Simulation summary

Formula & Space group & Case & Theory & Result \\
\hline
Sc$_{2}$C (discandium carbide) & P$\bar{3}$m1 & O-for-C substitution, 1 in 9 & HISS & density of states within about 0.4 eV of the Fermi energy 0.560 states/eV per atom \\
Pd$_{2}$AgZn & Fm$\bar{3}$m & neutral Ag antisite on the Pd site, 32-atom cell & r²SCAN & density of states within about 0.4 eV of the Fermi energy 0.247 states/eV per atom \\
TaMoCo5Pt & Amm2 & - & GGA-PBEsol & formation enthalpy -0.24 eV per atom \\
ScGaAlInN$_{4}$ & Pm & - & RPA@r²SCAN & formation enthalpy -0.91 eV per atom \\